Calculated properties

| crystal | space group | system | theory | result | lab value |
|---|---|---|---|---|---|
| D022 niobium trialuminide | - | biaxially strained by -1.6% in the (110) plane | r2SCAN | lattice constant a 3.812 Å; lattice constant c 8.441 Å; density 4.708 g/cm³; mean distance to the nearest neighbour 2.668 Å; shortest distance from Al to its first shell of neighbours 2.668 Å; longest distance from Al to its first shell of neighbours 2.844 Å | unstrained NbAl3 (D0_22, I4/mmm): a = 3.832, c = 8.597 Å (polycrystal, about 0.9 at.% Ni dissolved, X-ray diffraction); unstrained NbAl3 (DO22, I4/mmm): density = 4.5 g/cm³ (approximate) |
| AgCu4Ti | F-43m | - | r2SCAN | lattice constant a 6.810 Å; density 8.622 g/cm³; mean distance to the nearest neighbour 2.546 Å; shortest distance from Ti to its first shell of neighbours 2.823 Å; longest distance from Ti to its first shell of neighbours 2.949 Å | - |